Ba2GeO4 (Fddd) was studied in HSE06, where its bulk elastic modulus equals 72 GPa.